Simulation summary

Crystal, Symmetry, System, Functional, "Lowest energy to swap two atoms with a machine-learned force field (MLFF-optimized cells, not reoptimized by DFT) [eV]", "MLIP energy of the most stable alternative ordering relative to the crystal (smallest cells, or any cell if clearly below the crystal, relaxed with the MLIP but not DFT) [meV per atom]"
CuPd5Se8, F-43m, pair: Cu Pd, a learned potential, 0.02, 56